Ag2MnSn in Fm-3m was studied in PBE, where its formation enthalpy equals 0.15 eV per atom.